| formula | system | method | remark | result |
|---|---|---|---|---|
| a free-standing (011) film of 16 cation layers cut from polar orthorhombic (Pca21) ZrO2 | polar axis c, bare, faces named by its polarization as cut | r²SCAN+rVV10 | not checked against measurements; the film left that phase as it relaxed, and what it became depends on the search | effective coordination number in cation layer 7 (counted from the polarization's positive face) 6.2; effective coordination number in cation layer 8 (counted from the polarization's positive face) 6.2; effective coordination number in cation layer 9 (counted from the polarization's positive face) 6.2; effective coordination number in cation layer 10 (counted from the polarization's positive face) 6.2; effective coordination number in cation layer 11 (counted from the polarization's positive face) 6.3; effective coordination number in cation layer 12 (counted from the polarization's positive face) 6.2 |
| a free-standing (101) film of 8 cation layers cut from polar orthorhombic (Pca21) Hf0.5Zr0.5O2 | polar axis c, Hf and Zr in alternate planes, at +1.5% biaxial strain, bare | r²SCAN+rVV10 | not checked against measurements; it may have no barrier to the lower form; only metastable | effective coordination number in cation layer 7 (counted from the polarization's positive face) 5.9; effective coordination number in cation layer 8 (counted from the polarization's positive face) 4.7 |
| a free-standing (011) film of 8 cation layers cut from polar orthorhombic (Pca21) HfO2 | polar axis c, with 3 H2O taken up on each face per 37 Å² cell | r²SCAN+rVV10 | not checked against measurements | effective coordination number in cation layer 7 (counted from the polarization's positive face) 6.7; effective coordination number in cation layer 8 (counted from the polarization's positive face) 6.4 |